{"compound": "P2 Pd7 Sn1", "space_group": "No. 139", "system": "N interstitial defect", "method": "r²SCAN", "binding energy of a single interstitial N atom [eV]": -1.83, "ΔV on adding one N atom [Å^3]": 11.2, "Δμ_tot of the cell upon incorporation of a single N atom [Bohr magnetons]": 0.00}
{"compound": "C4 Ta2 V3", "space_group": "No. 12", "system": "N interstitial defect", "method": "r²SCAN", "binding energy of a single interstitial N atom [eV]": 1.81, "ΔV on adding one N atom [Å^3]": 3.7, "Δμ_tot of the cell upon incorporation of a single N atom [Bohr magnetons]": 0.00}
{"compound": "B1 Pd5", "space_group": "No. 14", "system": "N interstitial defect", "method": "r²SCAN", "binding energy of a single interstitial N atom [eV]": -2.10, "ΔV on adding one N atom [Å^3]": 11.4, "Δμ_tot of the cell upon incorporation of a single N atom [Bohr magnetons]": 0.00}
{"compound": "Ag4 Ga2 La1", "space_group": "No. 65", "system": "N interstitial defect", "method": "r²SCAN", "binding energy of a single interstitial N atom [eV]": 0.06, "ΔV on adding one N atom [Å^3]": 11.0, "Δμ_tot of the cell upon incorporation of a single N atom [Bohr magnetons]": 0.00}
{"compound": "Ga4 Mg8 Sr1", "space_group": "No. 139", "system": "N interstitial defect", "method": "r²SCAN", "binding energy of a single interstitial N atom [eV]": 1.89, "ΔV on adding one N atom [Å^3]": -0.3, "Δμ_tot of the cell upon incorporation of a single N atom [Bohr magnetons]": 0.00}
{"compound": "Sc3Pt7Si4", "space_group": "C2/m", "system": "interstitial N", "method": "r²SCAN", "binding energy of a single interstitial N atom [eV]": -0.61, "ΔV on adding one N atom [Å^3]": 6.6, "Δμ_tot of the cell upon incorporation of a single N atom [Bohr magnetons]": 0.00}
{"compound": "C4 N1 Sc8", "space_group": "No. 166", "system": "interstitial N", "method": "r²SCAN", "binding energy of a single interstitial N atom [eV]": 3.81, "ΔV on adding one N atom [Å^3]": -3.8, "Δμ_tot of the cell upon incorporation of a single N atom [Bohr magnetons]": 0.81}
{"compound": "Hf5N4", "space_group": "R-3m", "system": "interstitial N", "method": "r²SCAN", "binding energy of a single interstitial N atom [eV]": 4.21, "ΔV on adding one N atom [Å^3]": 0.0, "Δμ_tot of the cell upon incorporation of a single N atom [Bohr magnetons]": 0.00}
{"compound": "Al5 Sc1 Ti2", "space_group": "No. 139", "system": "N interstitial defect", "method": "r²SCAN", "binding energy of a single interstitial N atom [eV]": 1.96, "ΔV on adding one N atom [Å^3]": 3.5, "Δμ_tot of the cell upon incorporation of a single N atom [Bohr magnetons]": 1.66}
{"compound": "Hf3 Si1", "space_group": "No. 86", "system": "N interstitial defect", "method": "r²SCAN", "binding energy of a single interstitial N atom [eV]": 2.55, "ΔV on adding one N atom [Å^3]": 5.1, "Δμ_tot of the cell upon incorporation of a single N atom [Bohr magnetons]": 0.00}
{"compound": "Ta3Ge", "space_group": "P42/n", "system": "interstitial N", "method": "r²SCAN", "binding energy of a single interstitial N atom [eV]": 1.21, "ΔV on adding one N atom [Å^3]": 6.3, "Δμ_tot of the cell upon incorporation of a single N atom [Bohr magnetons]": 0.00}
{"compound": "Hf1 N4 Ti2", "space_group": "No. 63", "system": "interstitial N", "method": "r²SCAN", "remark": "with a doubt in its output", "binding energy of a single interstitial N atom [eV]": -3.10}